DFT results

r2SCAN+U predicts that K2Ba2V3F12 [R-3] has a density of 4.10 g/cm3 and an energy above the convex hull of competing phases of 97 meV atom⁻¹. HSE06 predicts that Rb2SiS3 [C2/m] has a calculated Eg (direct) of 4.00 eV.